Computed values

r2SCAN predicts that TaVO5 (space group Cmcm) (at 6 GPa) has a theoretical band gap of 1.59 eV.
SevenNet-l3i5 (machine-learned potential) gives CrNbN2 (space group R-3m) a formation energy from the elements of -0.52 eV/atom.
PBE+D3(BJ) predicts that CdCuO2 (space group P2_1/m) has a crystal density of 6.737 g/cm3, an average nearest-neighbor distance of 1.992 angstrom, a unit cell dimension a of 3.514 angstrom, a lattice parameter b of 3.963 angstrom, a unit-cell edge length c of 7.362 angstrom and an angle between the a and c axes of the conventional cell of 90.14 deg.
r²SCAN+rVV10 predicts that WReSSe3 (space group P3m1) (at 2 GPa) has a net magnetic moment μ of 0.13 μ_B/atom.